According to DFT-r2SCAN, Na3Pb2US6 (C2/m) has an E_form of -1.30 eV per atom. At the DFT-r2SCAN level, MnNiPd3 (Cmcm) shows an E_form of -0.24 eV per atom. According to DFT-r2SCAN, VCrPt2 (P4/mmm) has an E_form of -0.54 eV per atom. According to DFT-r2SCAN, CaAgF6 (C2/m) has an E_form of -2.16 eV per atom. At the DFT-r2SCAN level, ordered Sr1.5Ca0.5Pt (C2/m) shows an E_form of -0.72 eV per atom. According to DFT-r2SCAN, MnSnVSe3 (Cmcm) has an E_form of -0.67 eV per atom. According to r2SCAN+rVV10, RbZnIn2Br5 (I4/mcm) has an E_form of -1.13 eV per atom. According to DFT-r2SCAN, Mg5AuIn (P4/mmm) has an E_form of -0.30 eV per atom. According to DFT-r2SCAN, LaNi4Al6 (P-6m2) has an E_form of -0.59 eV per atom. At the DFT-r2SCAN level, ScCo4Sn4Ge2 (I-42m) shows an E_form of -0.13 eV per atom. According to r2SCAN+rVV10, C14H12ClNO (Pc) has an E_form of -0.10 eV per atom. According to r2SCAN+rVV10, Rb5AsSe4Cl2 (Amm2) has an E_form of -1.35 eV per atom. According to r2SCAN+rVV10, Na3GdAt6 (C2) has an E_form of -1.27 eV per atom. According to r2SCAN+U, BiFeO4 (I41/a) has an E_form of -1.18 eV per atom. At the DFT-r2SCAN level, AgNbO3 (R3c) shows an E_form of -2.08 eV per atom. At the DFT-r2SCAN level, Pr2Pt2In (P4/mbm) shows an E_form of -1.09 eV per atom.